Calculated properties

| Formula | Space group | Theory | Remark | Result |
|---|---|---|---|---|
| TiN(100) [Fm3̄m] on CrB(111) [Cmcm], lattice match 3 | - | r2SCAN+rVV10 | - | work of separation 2.43 J/m²; shortest distance across 2.22 Å; contact potential -2.37 eV |
| Ru(101̄0) [P6₃/mmc]/Cs₂HgO₂(001) [I4/mmm] | - | r2SCAN+rVV10 with HSE06 band edges | this method failed a lab check: a barrier's change between two metals on one substrate | electron barrier 1.55 eV; hole barrier 1.85 eV |
| NbC(100) [Fm3̄m] on Bi(0001) [R3̄m] | - | r2SCAN+rVV10 | - | work of separation 0.680 J/m²; shortest distance across 2.89 Å; contact potential -0.459 eV |
| Ca(100) [Fm3̄m] on NbRh₃(100) [Pm3̄m] | - | r2SCAN+rVV10 | - | work of separation 2.92 J/m²; shortest distance across 2.87 Å; contact potential -1.79 eV |
| In(110) [I4/mmm]/YSF(0001) [P6₃/mmc] | - | r2SCAN+rVV10 with HSE06 band edges | this method failed a lab check: a barrier's change between two metals on one substrate | electron barrier 0.622 eV; hole barrier 2.91 eV |
| SnS₂(0001) [P3̄m1] on InSe(0001) [P6₃/mmc] | - | r2SCAN+rVV10 | - | work of separation 0.218 J/m²; shortest distance across 3.54 Å; interface dipole -0.0346 eV |
| P-6m2 WN(0001) on F-43m AlSb(110) | - | r2SCAN+rVV10 | this method failed a lab check: work of separation | work of separation 2.99 J/m² |
| PdCoO₂(0001) [R3̄m] on VH₂(111) [Fm3̄m], lattice match 3 | - | r2SCAN+rVV10 | - | work of separation 4.36 J/m²; shortest distance across 2.16 Å; contact potential -0.325 eV |
| TaWGaC | No. 186 | r²SCAN | - | density 13.50 g/cm³; energy above competing phases 129 meV/atom; cohesive energy 6.84 eV/atom; states at Fermi level 0.42 per eV per atom |
| In₀.₁₈₇₅Ga₀.₈₁₂₅Sb–In₀.₄₃₇₅Al₀.₅₆₂₅As₀.₅Sb₀.₅ heterointerface on GaSb(001) | - | HSE06 + SOC | - | electron barrier from the first layer into the second 0.122 eV; hole barrier from the first layer into the second 0.570 eV; calculated first layer's gap 0.425 eV; calculated second layer's gap 1.12 eV |
| SnO₂(100) [P4₂/mnm] on MgCl₂(0001) [P3̄m1] | - | r2SCAN+rVV10 | - | work of separation 0.231 J/m²; shortest distance across 3.12 Å; interface dipole 0.326 eV |
| Pm-3m MgAu(110) on P-4m2 CdZnTe2(100) [zincblende (110)] | - | r2SCAN+rVV10 with HSE06 band edges | this method failed a lab check: a barrier's change between two metals on one substrate | electron barrier 0.804 eV; hole barrier 0.725 eV |